Simulation summary

compound	symmetry	system	lab value	method	remark	result
GaBBi2	P3m1	under biaxial strain of +1.6% in the (0001) plane, other dimensions fixed	-	PBEsol+D3(BJ)	-	density of states within about 0.2 eV of the Fermi level 0.228 states/eV per atom
AuBiAsF	P3m1	-	-	TPSS	doubtful: the cell's symmetry or starting geometry may have kept it from a lower structure	density of states within about 0.2 eV of the Fermi level 0.523 states/eV per atom; mean Fermi velocity 5.412 10⁵ m/s
NbWS2Se2	-	sheet	-	r2SCAN+rVV10	-	density of states within about 0.2 eV of the Fermi level 0.468 states/eV per atom
RuCoNi2Al4	Pmmm	-	-	r2SCAN	-	density of states within about 0.2 eV of the Fermi level 0.287 states/eV per atom; spin polarisation near the Fermi level 16.41 %; largest spin moment on one atom 0.611 μB
hcp palladium	P6_3/mmc	-	Pd (Fm-3m): Young's modulus = 117 GPa (cold worked); Pd (fcc, Fm-3m): shear modulus = 48 GPa (293 K)	PBE	-	density of states within about 0.2 eV of the Fermi level 2.394 states/eV per atom; mean Fermi velocity 2.379 10⁵ m/s; shear modulus (Hill average) 34.65 GPa; Young's modulus (Hill average) 97.28 GPa; elastic constant C11 227.2 GPa; elastic constant C12 162.9 GPa
NbWSSe3	P3m1	+1% equibiaxial strain in (0001)	-	LDA	-	density of states within about 0.2 eV of the Fermi level 0.463 states/eV per atom
1T-TiSe2	P-3m1	-1% biaxial strain in the (0001) plane	-	r2SCAN	-	density of states within about 0.2 eV of the Fermi level 0.243 states/eV per atom; mean Fermi velocity 3.595 10⁵ m/s
NbZr2O6	P-3m1	-	-	rSCAN	-	density of states within about 0.2 eV of the Fermi level 0.663 states/eV per atom